Simulation summary

Task: estimate the r2SCAN ΔSCF result for titanium replacing silicon paired with a vacancy on the nitrogen sublattice in β-trisilicon tetranitride (charge +3, on the N site with 3 Si at 1.73 Å, atom: Si with 3 N at 1.66 Å, 2.4 Å from the defect) (remark: such values missed their lab check; the frozen core may make Si's shifts 10 to 20% too large).
Answer: ΔBE(Si 2p) vs. defect-free bulk 2.06 eV, Si 2p initial-state CLS vs. defect-free bulk 2.16 eV and screening contribution to the Si 2p binding-energy shift with respect to the pristine crystal -0.10 eV

Task: estimate the HSE06 ΔSCF result for a Si atom (bonded to 3 O at 1.59 to 1.63 Å and 1 Si at 2.39 Å; 1.1 Å from the defect's centre; 4.2 Å into the amorphous SiO2 from the interface) at an O vacancy (charge 0; 3.1 Å into the amorphous SiO2 from the interface) in a stack of SiO₂ on a 4H-SiC(11-20) substrate (remark: atoms' shifts narrowly missed their lab check; one small model of the interface; the frozen core made Si's shifts 12% too large in test molecules; includes this model's interface dipole).
Answer: ΔE_B(Si 2p) relative to the mean E_B inside the 4H-SiC without the defect 1.73 eV

Task: estimate the PBEsol ΔSCF on HSE06 geometries result for a Si atom (bonded to 3 Si at 2.30 to 2.42 Å; 2.5 Å from the defect's centre; 2.3 Å into the Si from the interface) at a Si vacancy with added 2 H (charge -1; spin moment 1 μB; 3.4 Å into the Si from the interface) in a stack of SiO₂/Si(001) stack (structure 3) (remark: atoms' shifts narrowly missed their lab check; one small model of the interface; the mean of any spin-split line; the frozen core made Si's shifts 12% too large in test molecules).
Answer: Si 2p binding energy shift with respect to the average in the interior of defect-free silicon -0.96 eV

Task: estimate the PBEsol ΔSCF on HSE06 geometries result for a Si atom (bonded to 4 O at 1.57 to 1.82 Å; 2.7 Å from the defect's centre; 5.3 Å into the amorphous SiO2 from the interface) at an O vacancy (charge +2; 4.3 Å into the amorphous SiO2 from the interface) in a stack of SiO₂ film on the GaN(1-100) substrate (remark: atoms' shifts narrowly missed their lab check; one small model of the interface; the frozen core made Si's shifts 12% too large in test molecules; not converged with the cell's size).
Answer: defect-induced shift in the Si 2p binding energy of the same atom 2.18 eV and ΔE_B^initial(Si 2p) vs. the same atom without the defect 2.25 eV